Simulation summary

Task: estimate the r2SCAN+rVV10 result for cobalt cluster (2 atoms) on SiO<sub>2</sub> (α-cristobalite, (101) surface, 4.9 Si-H per nm²) (remark: this method missed its lab check; reactions weren't searched for, so a lower one may exist).
Answer: energy difference E(surface bonds broken) − E(lowest intact form) -0.45 eV